SevenNet-l3i5 (machine-learned potential) predicts that WMoAl10 in P312 (-1% equibiaxial strain in (10-10)) has an energy relative to the unstrained cell of 1.454 meV/atom and a mean in-plane stress, positive in tension of -1.506 GPa.
DFT (r2SCAN) gives HgZnS2 in P63mc (at 3 GPa) a theoretical band gap of 0.87 eV.
AM05 gives Pb2SnNbO6 in P4/mmm (at 10 GPa) a volume of 13.0 Å³/atom.
RPBE+D3 predicts that SiGeO4 in P1 (remark: doubtful: it includes the strain energy of another functional's geometry) has an energy relative to the P21 order of -23.96 meV/atom.
rev-vdW-DF2 gives TiMo2ReTe8 in Pmm2 a formation energy of -0.27 eV/atom.
DFT (PBE) predicts that WMo3S3Te5 in Pm (+1.6% equibiaxial strain in (001)) has an electron effective mass of 0.67 m_e.
PET-MAD-S 1.6 (machine-learned potential) predicts that W2Ru3 in I4/mmm has a lowest optical phonon at the zone centre (negative if imaginary) of 54.05 cm⁻¹.
AM05 predicts that CuPt-ordered InGaSb2 in R3m (ε_[11-20] = -1%, uniaxial) (remark: doubtful: it includes the strain energy of another functional's geometry) has an energy relative to the unstrained cell of 1.001 meV/atom.